[Ru(SO4)2(H2O)4]²⁻ dissolved in water, octahedral, singlet, ligand bound by 2 sulfuryl O; ligand, in any protonation state: sulfate
functional: B3LYP-D4/C-PCM with no outer waters
bond length from Ru to the ligand's sulfuryl O: 2.138 Å
shortest bond length from Ru to water: 2.146 Å
longest bond length from Ru to water: 2.157 Å